formula, symmetry, case, method, remark, result
RhF* → Rh* + F* on I-precovered Rh(111) (4.0 I/nm²), -, 1.01 nm² cell, rev-vdW-DF2, this method puts whole depositions too far uphill, ΔE_rxn (species adsorbed separately) 0.18 eV
2H-tungsten(IV) sulfide, P6₃/mmc, "H–H defect pair (Hᵢ–Hᵢ), 2H polytype, at the measured lattice, charge 0, C2h symmetry, local vibrational mode: the 4th highest of 5, mainly a rattling of the whole H2 molecule", r2SCAN, -, ν_harm 657 cm-1; wavenumber ν̃ in the harmonic approximation for ²H on both H sites of the defect 497 cm-1